Computed values

formula & space group & theory & density of states within about 0.2 eV of the Fermi level [states/eV per atom] & spin polarisation near the Fermi level [%] & largest spin moment on one atom [μB] \\
\hline
monoclinic Mn$_4$GaAlB$_4$ & C2/m & WC & 0.574 & 33.01 & 0.418 \\